1. Mo₂SSeTe₂ [P3m1], neutral Mo-on-Te antisite defect (site 1 of 2), 24-atom cell: DFT (LDA) net spin moment of the cell 2 μB, largest spin moment on one atom 1.472 μB
2. Ti₂ZrCN₂ [I4mm]: PET-OMat-S (machine-learned potential) shear modulus (Hill average) 158.9 GPa, Young's modulus (Hill average) 392.1 GPa, elastic constant C11 464.9 GPa, elastic constant C12 168.1 GPa, elastic constant C13 127.4 GPa, elastic constant C33 436.4 GPa
3. CdTiBrCl₅, two-dimensional crystal: DFT-PBEsol ionization potential 7.49 eV
4. PbB2SiO6 [R-3], Sb substituting for Pb, 1 in 4: DFT-PBE calculated widest gap near the Fermi level 2.868 eV, calculated gap between filled and empty levels 0.000 eV
5. Mo₃B₂ [P4/mbm], neutral B interstitial, 30-atom cell, B-rich: DFT-PBE formation energy 2.82 eV
6. Mg₂SnSiO₆ [R3], B at the Si position, 1 in 4: DFT-PBEsol net spin moment of the cell 0.999 μB, largest spin moment on one atom 0.202 μB
7. nickeline (nickel arsenide) [P6₃/mmc], (101̄0) facet, 6.3 Å film: r2SCAN+rVV10 work function 5.17 eV
8. Si4C [I-4m2], (100) surface, 7.0 Å film: DFT (LDA) (remark: doubtful: it includes the strain energy of another functional's geometry) surface energy 1.37 J/m2
9. 2H-gallium phosphide, (101̄0) facet, 10.0 Å film: DFT-PBE electron affinity 3.87 eV [experiment: GaP (zincblende, F-43m): electron affinity 3.65 eV (300 K)]
10. W₂MoGeSi₅ [I4mm], neutral Mo-on-Si antisite defect (site 3 of 5), 36-atom cell: DFT-PBEsol density of states within about 0.4 eV of the Fermi level 0.281 states/eV per atom
11. ScGaAl₂P₄ [Pm]: DFT-r2SCAN volume 21.7 Å³/atom
12. TiIrO₄ [Cmmm], neutral Ti-site vacancy, 24-atom cell, from the pure elements: PET-MAD-S 1.6 (machine-learned potential) formation energy 10.14 eV
13. TiNbCN [P4/mmm]: DFT-PBEsol volume 10.2 Å³/atom
14. CuPt-type Ga₂AsSb, (112̄0) facet, 10.6 Å film: DFT-r2SCAN (remark: doubtful: it includes the strain energy of another functional's geometry) surface energy 0.56 J/m2
15. rock-salt cadmium oxide, (001) facet, 18.8 Å film: DFT (LDA) (remark: doubtful: it includes the strain energy of another functional's geometry) surface energy 0.89 J/m2 [experiment: CdO (Fm-3m): mean surface energy 0.5 J/m² (rough surface enthalpy from heat of dissolution of powder, heat of solution calorimetry)]
16. antiperovskite Ca₃SnO [Pm3̄m], neutral Sn-site vacancy, 35-atom cell: DFT-PBEsol mean outward shift of the defect site's first shell of neighbours 0.053 Å, largest shift of a host atom 0.065 Å
17. TiMoWSnS8 [P-1]: PET-MAD-S 1.6 (machine-learned potential) (remark: doubtful: the cell and its end members may not have kept one structure) energy of mixing from TiMo2SnS8 and TiW2SnS8 in the C2/m structure -2.830 meV/atom
18. 1T-SnSSe, two-dimensional crystal, 2 layers: PBE+D3 (remark: doubtful) ionization potential 6.38 eV
19. In₂GaAl₂P₂As₃ [Pm]: PET-OMAD-S (machine-learned potential) shear modulus (Hill average) 32.27 GPa, Young's modulus (Hill average) 83.11 GPa, highest zone-centre vibration of the computed cell 426.2 cm⁻¹, energy of mixing from Ga3Al2P2As3 and In3Al2P2As3 in the Cm structure 0.044 meV/atom
20. TaNbSe2Te2 [P-6m2], In substituting for Nb, 11.1% In: PBE+D3(BJ) lattice constant a 3.534 Å, lattice constant c 13.04 Å, mean distance from the doped site to its 6 nearest neighbours 2.772 Å, change in volume per atom 0.959 %
21. C49 HfSi2 [Cmcm], neutral Hf-on-Si antisite (next to 6 Hf and 2 Si), 30-atom cell: WC density of states within about 0.4 eV of the Fermi level 0.272 states/eV per atom
22. akimotoite (magnesium metasilicate), (0001) facet, 9.1 Å film: DFT-r2SCAN surface energy 1.25 J/m2
23. PtHgIn [P4₂/mmc]: PET-OMAD-S (machine-learned potential) elastic constant C44 14.20 GPa
24. Sb₄SSeTe₄ [Cm]: PET-MAD-S 1.6+D3(BJ) (machine-learned potential) shear modulus (Hill average) 18.80 GPa, Young's modulus (Hill average) 47.45 GPa, Poisson's ratio (Hill average) 0.262